Calculated properties

Formula  Symmetry  Case  Functional  Remark  Top optical phonon [cm⁻¹]
triclinic ordered Sr0.5Ca0.5Sb2  P-1  +1% (001) biaxial strain, out-of-plane dimension fixed  PET-OMat-S (machine-learned potential)  without LO-TO splitting  151
orthorhombic titanium vanadium iridium oxide (TiVIr2O8)  Immm  -  SevenNet-0 (machine-learned potential)  without LO-TO splitting  672
Ti4Si3Pd  P4/mmm  -  PET-MAD-S 1.6 (machine-learned potential)  without LO-TO splitting  356
Ca3Ga2O6  I4/mmm  at 3 GPa  r²SCAN  without LO-TO splitting  718
MoS3  Imma  -1% biaxial strain in the (001) plane  CHGNet 0.3.0 (machine-learned potential)  without LO-TO splitting  508
monoclinic ordered In0.25Ga0.75P0.75Sb0.25  Pm  +2.25% shear, axes [010] and [100]  PBEsol  without LO-TO splitting  342
tetragonal intermetallic V2Pt3Zn  P4/mmm  -0.75% [001] uniaxial strain  PBEsol  without LO-TO splitting  311
cubic intermetallic MnFeAl2  Fm-3m  -  HSE06  without LO-TO splitting  298
orthorhombic Zr3SiSe  Cmcm  -  HSE06  without LO-TO splitting  359
hexagonal intermetallic Hf6PtAl2  P-62m  pressure: 6 GPa  PET-MAD-S 1.6 (machine-learned potential)  without LO-TO splitting  333
orthorhombic intermetallic PtRh3  Cmmm  -  PBEsol  without LO-TO splitting  243
trigonal barium magnesium sulfide (Ba2MgS3)  P-3m1  -  PET-MAD-S 1.6 (machine-learned potential)  without LO-TO splitting  304
trigonal cobalt aluminum germanide (Co2AlGe2)  P-3m1  (0001) biaxial strain, ε = -1%  HSE06  without LO-TO splitting  371
tetragonal intermetallic TaCu2  I4/mmm  -  BEEF-vdW  without LO-TO splitting  212
hexagonal barium nickelate  P63mc  +2.4% [1-100] uniaxial strain  r²SCAN  doubtful; without LO-TO splitting  646
Cu2ZnGeTe4  I-4  +2% uniaxial strain along [100]  r²SCAN  without LO-TO splitting  212
orthorhombic intermetallic W3Rh5  Amm2  pressure: 4.5 GPa  PET-OMat-S (machine-learned potential)  without LO-TO splitting  254
cubic Ba4O3F  Pm-3m  -  LDA  without LO-TO splitting  253
orthorhombic Rb2K3AuO2Te  Pmm2  -  SevenNet-0 (machine-learned potential)  without LO-TO splitting  563
tetragonal rubidium gold iodide (Rb5AuI4)  I4/mmm  +1.5% (001) biaxial strain, out-of-plane dimension fixed  PBEsol  without LO-TO splitting  90
tetragonal cobalt niobium silicide (Co2NbSi2)  I4/mmm  (100) biaxial strain, ε = +0.8%  SevenNet-l3i5 (machine-learned potential)  without LO-TO splitting  560
tetragonal ordered Pd3AuMg1.5Cd0.5  I4mm  lattice fixed to that of Pd6Au2Zn3Cd  PBEsol  without LO-TO splitting  356
tetragonal intermetallic W3Fe5  P4/mmm  pressure: 3 GPa  MACE-MPA-0 (machine-learned potential)  without LO-TO splitting  210
tetragonal NbSiAs  P4/nmm  lattice fixed to that of NbSiSb  PET-MAD-S 1.6 (machine-learned potential)  without LO-TO splitting  309
monoclinic PbSi3C3Sn  Pm  -  PBEsol  without LO-TO splitting  840
tetragonal intermetallic HfAg2  P4/nmm  pressure: 7.5 GPa  PET-OMat-S (machine-learned potential)  without LO-TO splitting  179
tetragonal manganese thiogallate  I-4  (001) biaxial strain, ε = -3%  r²SCAN  without LO-TO splitting  369
Zr6PtCu  Pm-3  -  PBEsol  without LO-TO splitting  236
tetragonal LaCu2AsP  I4mm  -  PBEsol  without LO-TO splitting  284
tetragonal yttrium copper germanide (YCu3Ge)  P4mm  -  HSE06  without LO-TO splitting  269
monoclinic InGaSe2Te  Cm  (001) biaxial strain, ε = -2.25%  rVV10  without LO-TO splitting  274
BaHgGa2Al  I-4m2  on the lattice of BaZnGa2Al  PBEsol  without LO-TO splitting  246